First-principles data

1. single H hop via Si⁰-Si²⁺-O (q = +1, Si(001)/SiO2 interface, model A, entry no. 20, r(Si-Si) = 2.36 Å, θ(Si-O-Si) = 139°): HSE06 (VASP, on relaxed structures) formation energy ΔEf w.r.t. the atom in c-Si and a host carrying the same net charge -1.37 eV
2. F hopping along O-Si⁴⁺-O in amorphous SiO2, model E (around 31: Si-O-Si 120° and 120°) with charge -1: DFT-HSE06 formation energy ΔEf w.r.t. the atom in c-Si and a host carrying the same net charge -4.09 eV, reaction energy ΔE for the diffusion step -0.280 eV, migration barrier height ΔEm 1.87 eV